According to DFT-LDA, AlGaN2 in Cm, monoclinic (-0.5% uniaxial strain along [010]) has a mean electron effective mass of 0.26 m_e.

According to GLLB-SC, AlGaIn2N4 in Cm, monoclinic has a mean electron effective mass of 0.14 m_e.

At the r2SCAN+D3(BJ) level, silver nitrite in Imm2, orthorhombic (+1.2% uniaxial strain along [100]) shows a mean electron effective mass of 1.67 m_e.

According to GGA-PBEsol, HfO6Sr2Ti in Amm2, orthorhombic (+1.5% biaxial strain in the (001) plane) has a mean electron effective mass of 2.89 m_e.